DFT results

Formula & Case & Functional & Remark & Lowest principal static permittivity & Middle principal static permittivity & Highest principal static permittivity \\
\hline
rutile TiO$_2$/SnO$_2$ (100) superlattice & 1 and 3 cation planes in turn, stress-free, space group P2, the ideal rutile cell's axes, single domain at 0 K and fixed strain & r²SCAN+rVV10 with PBEsol's Born charges and ε∞ & this method missed its lab check; undoped rutile TiO2 comes out much too soft & 14.4 & 17.4 & 20.2 \\
anatase cell of 8 TiO$_2$ units with 5 of its titanium atoms replaced by hafnium & single SQS, zero stress, space group P2, ideal anatase axes with a ≤ b, single domain at 0 K and constant strain & DFT (LDA) & the same calculation in r2SCAN+rVV10 missed its lab check & 16.2 & 21.6 & 22.7 \\
rutile TiO$_2$/HfO$_2$ (110) superlattice & 2/1 cation-layer stacking, stress-free P$\bar{1}$ structure, ideal rutile axes, a ≤ b, monodomain, clamped-cell response at 0 K & DFT (LDA) & the same calculation in r2SCAN+rVV10 missed its lab check; the rutile cell can't hold a distortion that may lower it; undoped rutile TiO2 comes out much too soft & 28.0 & 66.3 & 164 \\
Ca$_2$HfO$_4$ member of the Ruddlesden-Popper homologous series & stress-free, space group Pbca, the ideal Ruddlesden-Popper cell's axes a ≤ b, single domain at 0 K and fixed strain & DFT-PBEsol & - & 14.5 & 20.3 & 21.5 \\